With r2SCAN, we obtain for tetragonal V4ZnAl [P4/mmm, no. 123] an average Bader charge of V of 0.24 e, an average Bader charge of Zn of -0.77 e and an average Bader charge of Al of -0.19 e.
Calculations on tetragonal La2Rh4GeP3 [P-4m2, no. 115] with r2SCAN yield an average Bader charge of La of 1.58 e, an average Bader charge of Rh of -0.47 e, an average Bader charge of Ge of 0.17 e and an average Bader charge of P of -0.49 e.
With r2SCAN, we obtain for trigonal TiVGeN [P-3m1, no. 164] an average Bader charge of Ti of 1.49 e, an average Bader charge of V of 1.29 e, an average Bader charge of Ge of -0.96 e and an average Bader charge of N of -1.82 e.
With r2SCAN, we obtain for orthorhombic HfCuZn2 [Cmcm, no. 63] an average Bader charge of Hf of 1.53 e, an average Bader charge of Cu of -0.80 e and an average Bader charge of Zn of -0.37 e.
With r2SCAN, we obtain for cubic K3Zn4F12 [Im-3m, no. 229] an average Bader charge of K of 0.90 e, an average Bader charge of Zn of 1.60 e and an average Bader charge of F of -0.76 e.
Calculations on trigonal Y2Sc4Te9 [P-3c1, no. 165] with r2SCAN+rVV10 yield an average Bader charge of Y of 1.85 e, an average Bader charge of Sc of 1.70 e and an average Bader charge of Te of -1.17 e.
With r2SCAN, we obtain for Hf4MoIr3 [I4/mmm] an average Bader charge of Hf of 1.64 e, an average Bader charge of Mo of -0.77 e and an average Bader charge of Ir of -1.92 e.
With r2SCAN, we obtain for Mg4Ni [Ibam] an average Bader charge of Mg of 0.87 e and an average Bader charge of Ni of -3.49 e.